Q: What does r²SCAN give for the (100) face of NiZnAl4 (space group I422, #97) (6.0-Å-thick slab)?
A: The DOS near EF (about ±0.2 eV) is 0.388 states/eV per atom.

Q: What does GLLB-SC give for a (001) film of Al2Si2O7 (about 9 Å thick (on the ordered crystal's own axes), with In for the outermost Al)?
A: The calculated Eg (direct) is 4.734 eV.

Task: estimate the GGA-PBE result for the (110) face of Ti3Mo4 (space group C2/m, #12) (8.5-Å-thick slab).
Answer: average nearest-neighbor distance 2.560 Å, film thickness (nucleus to nucleus) 7.508 Å and smallest interatomic separation 2.513 Å

Q: What does revPBE+D3 give for a neutral Si_Zn center (site 2 of 2) in ZnSiO3 (space group Cm, #8) (30-atom simulation cell, with respect to the elemental phases) (remark: doubtful: it includes the strain energy of another functional's geometry)?
A: The energy of formation is -0.40 eV.

Task: estimate the LDA result for the (010) face of WMo2 (space group Fmmm, #69) (11.1-Å-thick slab) (remark: doubtful: it includes the strain energy of another functional's geometry).
Answer: surface formation energy 3.34 J m⁻²

Q: What does GGA-PBEsol give for the (100) surface of Sc2InN3 (space group C2/m) (20.4 Å film)?
A: The surface formation energy is 1.07 J m⁻².

Q: What does GGA-PBEsol give for a neutral La_Co center in LaCo2B2 (space group I4/mmm, #139) (25 atoms per supercell)?
A: The avg. 1NN radial relaxation around the defect (+ outward, − inward) is 0.431 Å and the maximum change in position of a host atom is 0.446 Å.

Q: What does r²SCAN give for Be2Ir4GaAl (space group R-3m, #166) (remark: doubtful: the average over energy may be far from the value at the Fermi level itself, and can even change the other way)?
A: The DOS near EF (about ±0.4 eV) is 0.259 states/eV per atom.